With harmonic transition-state theory on optB88-vdW//rev-vdW-DF2, we obtain for the step in which adsorbed CH₂CCH and adsorbed O react to give adsorbed CHCCH and adsorbed OH on Mo(321) (remark: the same calculation in rev-vdW-DF2 missed its lab check on barriers) a log10 of the forward rate constant in s⁻¹ (200 °C, per site at unit coverages) of -3.5, a log10 of the forward rate constant in s⁻¹ (300 °C, per site at unit coverages) of -0.6, a log10 of the forward rate constant in s⁻¹ (400 °C, per site at unit coverages) of 1.4 and a log10 of the backward rate constant in s⁻¹ (300 °C, per site at unit coverages) of 2.4. Calculations on the step in which adsorbed H₂O and adsorbed Cl react to give adsorbed HCl and adsorbed OH on Ru(0001) with harmonic transition-state theory on rev-vdW-DF2 (remark: this method missed its lab check on barriers; only an estimate, as no saddle converged) yield a log10 of the forward rate constant in s⁻¹ (200 °C, per site at unit coverages) of -1.3, a log10 of the forward rate constant in s⁻¹ (300 °C, per site at unit coverages) of 1.2, a log10 of the forward rate constant in s⁻¹ (400 °C, per site at unit coverages) of 3.0 and a log10 of the backward rate constant in s⁻¹ (300 °C, per site at unit coverages) of 12.8. With harmonic transition-state theory on r2SCAN+rVV10//rev-vdW-DF2, we obtain for the reaction CCO* → CO* + C* on Ir(111) precovered with 3.9 CO per nm² (supercell area of 1.03 nm²) (remark: the same calculation in rev-vdW-DF2 missed its lab check on clean surfaces' barriers) a log10 of the forward rate constant in s⁻¹ (200 °C) of 7.1, a log10 of the forward rate constant in s⁻¹ (300 °C) of 8.1, a log10 of the forward rate constant in s⁻¹ (400 °C) of 8.8 and a log10 of the backward rate constant in s⁻¹ (300 °C, per site at unit coverages) of 1.6. With harmonic transition-state theory on optB88-vdW//rev-vdW-DF2, we obtain for the reaction HCO* → CH* + O* on Rh(111) precovered with 7.9 O per nm² (1.01 nm² cell) (remark: the same calculation in rev-vdW-DF2 missed its lab check on clean surfaces' barriers; the layer rearranges into a higher form than its reference, and a lower one may exist; the search may have missed a lower arrangement of the layer) a log10 of the forward rate constant in s⁻¹ (200 °C) of -8.0, a log10 of the forward rate constant in s⁻¹ (300 °C) of -4.4, a log10 of the forward rate constant in s⁻¹ (400 °C) of -1.9 and a log10 of the backward rate constant in s⁻¹ (300 °C, per site at unit coverages) of 2.4.